Calculated properties

With LAK on r2SCAN geometries, we obtain for an O atom (bonded to 1 In and 2 Ga; 3.01 Å from the defect) at an O vacancy (charge +2; the missing O was bonded to 1 In and 2 Zn; nearest metals In at 2.3 Å, Zn at 2.5 Å, Zn at 2.8 Å, Ga at 3.2 Å and Ga at 3.4 Å) in low-density amorphous InGaZnO₄ (4.75 g/cm³) (remark: such values missed their lab check; a learned potential made the glass) a quadrupole coupling C_Q of ¹⁷O of -4.88 MHz.
Calculations on the reaction O-Hf(NEtMe)3* + H2Se → O-Hf(NEtMe)2(SeH)* + HNEtMe (co-reactant's ligand exchange; following O-H* + Hf(NEtMe)4 → O-Hf(NEtMe)3* + HNEtMe; the grafted Hf is bonded to one O and one OH of the surface) on hydroxylated (101) surface of α-cristobalite SiO₂, 4.9 OH nm⁻², all single silanols (surface supercell of 1.63 nm²) with r2SCAN+rVV10 yield a zero-point correction to the activation barrier (from the adsorbed state) of -0.03 eV, a zero-point correction to the transition-state energy (relative to the separated reactants) of 0.03 eV and a zero-point correction to the adsorption energy before reaction of 0.06 eV.